Simulation summary

1. rubidium manganate [Pnma]: r²SCAN+U elastic constant C11 54.6 GPa, elastic constant C12 19.7 GPa, elastic constant C13 18.3 GPa, elastic constant C22 46.7 GPa, elastic constant C23 16.7 GPa, elastic constant C33 46.9 GPa
2. HfMnO8Sb2 [Cmmm]: r²SCAN+U elastic constant C44 68.6 GPa, elastic constant C55 119 GPa, elastic constant C66 38.9 GPa
3. LaYW2C3 [Cm]: r2SCAN elastic constant C44 91.0 GPa, elastic constant C55 113 GPa, elastic constant C66 102 GPa, elastic constant C15 11.7 GPa, elastic constant C25 6.3 GPa, elastic constant C35 55.7 GPa
4. B2CaPd8Y [P6/mmm]: r2SCAN elastic constant C11 231 GPa, elastic constant C12 113 GPa, elastic constant C13 88.6 GPa, elastic constant C33 278 GPa, elastic constant C44 40.0 GPa
5. AuIn3Mg3Pd2 [P-62m]: r2SCAN elastic constant C11 151 GPa, elastic constant C12 64.1 GPa, elastic constant C13 67.6 GPa, elastic constant C33 93.2 GPa, elastic constant C44 45.5 GPa
6. Cu11Mg4O15 [Pm]: r2SCAN elastic constant C11 163 GPa, elastic constant C12 88.5 GPa, elastic constant C13 51.8 GPa, elastic constant C22 353 GPa, elastic constant C23 81.6 GPa, elastic constant C33 131 GPa
7. BiGaO3 [P21/c]: r2SCAN elastic constant C46 -7.5 GPa
8. AgAu2MgZn [P21/m]: r2SCAN elastic constant C44 34.3 GPa, elastic constant C55 31.1 GPa, elastic constant C66 53.0 GPa, elastic constant C15 -23.4 GPa, elastic constant C25 13.6 GPa, elastic constant C35 20.2 GPa
9. dichromium nitride [Pbcn]: r2SCAN elastic constant C11 313 GPa, elastic constant C12 56.8 GPa, elastic constant C13 127 GPa, elastic constant C22 347 GPa, elastic constant C23 41.3 GPa, elastic constant C33 307 GPa
10. C5H8N2O5 [P-1]: r²SCAN+rVV10 elastic constant C45 2.5 GPa, elastic constant C46 -2.5 GPa, elastic constant C56 -0.5 GPa
11. C14H10N2O4PtS4 [P-1]: r²SCAN+rVV10 elastic constant C44 17.1 GPa, elastic constant C55 33.6 GPa, elastic constant C66 14.2 GPa, elastic constant C14 14.2 GPa, elastic constant C15 -22.1 GPa, elastic constant C16 -1.3 GPa
12. Ge2O6Ti [C2/c]: r2SCAN elastic constant C11 165 GPa, elastic constant C12 64.6 GPa, elastic constant C13 62.0 GPa, elastic constant C22 155 GPa, elastic constant C23 59.0 GPa, elastic constant C33 169 GPa
13. Fe2O9RuSr3 [P-3m1]: r²SCAN+U elastic constant C11 289 GPa, elastic constant C12 117 GPa, elastic constant C13 102 GPa, elastic constant C33 301 GPa, elastic constant C44 78.3 GPa, elastic constant C14 17.5 GPa
14. MgMn2O8V2 [Amm2]: r²SCAN+U elastic constant C44 37.2 GPa, elastic constant C55 42.8 GPa, elastic constant C66 30.4 GPa
15. Ge3PdSc3 [C2/m]: r2SCAN elastic constant C11 176 GPa, elastic constant C12 80.8 GPa, elastic constant C13 61.0 GPa, elastic constant C22 178 GPa, elastic constant C23 73.3 GPa, elastic constant C33 183 GPa
16. AlIr2Mg3 [Fd-3m]: r2SCAN elastic constant C11 194 GPa, elastic constant C12 76.5 GPa, elastic constant C44 71.2 GPa